{"compound": "Sr3Zr2O7", "space_group": "I4/mmm", "method": "DFT-PBE", "computed energy gap [eV]": 3.22}